Computed values

## MgZnTe2 (I-42d), at 300 K
r2SCAN+rVV10 results
phonon thermal conductivity: 12 W/(m·K)
monoisotopic lattice thermal conductivity: 12 W/(m·K)
lattice thermal conductivity at a grain size of 100 nm: 4.0 W/(m·K)
lattice thermal diffusivity: 9.3 mm²/s
volumetric specific heat at constant volume: 1.28 MJ/(m³ K)
Cv-weighted anharmonic phonon linewidth as % of frequency: 0.99

## CuLuO3 (Pnma, No. 62), T/K = 300
DFT (r2SCAN) results
phonon thermal conductivity: 7.4 W/(m·K)
monoisotopic lattice thermal conductivity: 7.5 W/(m·K)
lattice thermal conductivity at a grain size of 100 nm: 5.0 W/(m·K)
lattice thermal diffusivity: 2.5 mm²/s
volumetric specific heat at constant volume: 2.99 MJ/(m³ K)
Cv-weighted anharmonic phonon linewidth as % of frequency: 1.5

## FeSc2SnO6 (P1), at 300 K
r2SCAN+U results
a-axis lattice thermal conductivity: 8.9 W/(m·K)
LTC along the b-axis: 8.8 W/(m·K)
lattice thermal conductivity along the c axis: 8.4 W/(m·K)

## Sr4SeS3 (C2/m), at 300 K
r2SCAN+rVV10 results
a-axis lattice thermal conductivity: 7.5 W/(m·K)
LTC along the b-axis: 8.1 W/(m·K)
lattice thermal conductivity along the c axis: 6.8 W/(m·K)

## AgCrZrS4 (Imma), at 600 K
DFT (r2SCAN) results
a-axis lattice thermal conductivity: 1.3 W/(m·K)
LTC along the b-axis: 1.4 W/(m·K)
lattice thermal conductivity along the c axis: 0.88 W/(m·K)

## Nb3Se4 (P63/m, No. 176), T/K = 600
DFT (r2SCAN) results
remark: metallic, and in good metals electrons carry most of the heat; by r2SCAN, their part is 1.9 W/(m K) at 300 K; the lattice part leaves out scattering by electrons, so may be too high
phonon thermal conductivity: 2.4 W/(m·K)
monoisotopic lattice thermal conductivity: 2.4 W/(m·K)
lattice thermal conductivity at a grain size of 100 nm: 1.9 W/(m·K)
lattice thermal diffusivity: 1.3 mm²/s
volumetric specific heat at constant volume: 1.85 MJ/(m³ K)
Cv-weighted anharmonic phonon linewidth as % of frequency: 2.0

## FSb3Sr5 (I4/mcm, No. 140), T/K = 300
r2SCAN+rVV10 results
phonon thermal conductivity: 0.93 W/(m·K)
monoisotopic lattice thermal conductivity: 0.93 W/(m·K)
lattice thermal conductivity at a grain size of 100 nm: 0.80 W/(m·K)
lattice thermal diffusivity: 0.75 mm²/s
volumetric specific heat at constant volume: 1.24 MJ/(m³ K)
Cv-weighted anharmonic phonon linewidth as % of frequency: 2.6

## YAg2InO4 (P-3m1), at 600 K
DFT (r2SCAN) results
phonon thermal conductivity: 5.4 W/(m·K)
monoisotopic lattice thermal conductivity: 5.4 W/(m·K)
lattice thermal conductivity at a grain size of 100 nm: 4.2 W/(m·K)
lattice thermal diffusivity: 2.1 mm²/s
volumetric specific heat at constant volume: 2.51 MJ/(m³ K)
Cv-weighted anharmonic phonon linewidth as % of frequency: 5.7